Computed values

[r²SCAN] HoNi2Si3 (space group I4/mmm): formation energy per atom = -0.72 eV atom⁻¹